DFT results

Q: What does DFT-LDA give for BaAuAgSnGe (C2) (remark: doubtful: it includes the strain energy of another functional's geometry)?
A: The E$_{mix}$ (ref. BaAuAgGe$_2$ and BaAuAgSn$_2$, both I$\bar{4}$m2) is 6.370 meV/atom.